r²SCAN on HSE06 geometries gives Cd on Zr's site in monoclinic ZrO2 (P21/c) (charge -1, spin 1/2, about C1 symmetry, nucleus: Cd with 7 O at 2.16 to 2.48 Å, part of the defect, 2.48 Å from the atom with the most spin) (remark: this charge is never the stable one; the isotropic part lacks core polarization) an isotropic ¹¹¹Cd hyperfine coupling a of 131 MHz and an axial ¹¹¹Cd hyperfine coupling b (A∥ = a + 2b) of -12.3 MHz.
r²SCAN on HSE06 geometries predicts that the Cd-Fe pair (Cd(Ga)–Fe(Ga)) in wurtzite gallium nitride (charge 0, spin 2, about C1 symmetry, nucleus: Cd with 4 N at 2.16 to 2.24 Å, part of the defect, 3.2 Å from the atom with the most spin) (remark: the isotropic part lacks core polarization) has an isotropic ¹¹¹Cd hyperfine coupling a of -29.6 MHz and an axial ¹¹¹Cd hyperfine coupling b (A∥ = a + 2b) of 1.44 MHz.
HSE06 gives the Cd-H pair (Cd(Ga)–Hᵢ) in zinc-blende gallium phosphide (F-43m, no. 216) (charge -1, spin 1/2, about C3v symmetry, nucleus: Cd with 4 P at 2.50 to 2.68 Å, part of the defect, 4.18 Å from the atom with the most spin) (remark: this charge is never the stable one; the isotropic part lacks core polarization) an isotropic ¹¹¹Cd hyperfine coupling a of -1228 MHz and an axial ¹¹¹Cd hyperfine coupling b (A∥ = a + 2b) of -56.6 MHz.